Calculated properties

InGaZnO4 in the amorphous state, one He atom, at one cell's bottleneck, in a ring of 3 Ga, 2 In, 1 Zn and 6 O atoms, centred 1.22 Å from the nearest atom of the undisturbed glass, closest contact He to O 2.02 Å | PBE0-D3(BJ) on r2SCAN+rVV10 geometries (remark: not checked against measurements; a learned potential made the glass; bonds of the glass change) | permeation activation energy E_P (maximum along the most favorable pathway through the glass, measured from the free gas): 1.39 eV | overall diffusion barrier along the optimal minimum-energy path (MEP) through the glass, referenced to the lowest-energy site: 1.32 eV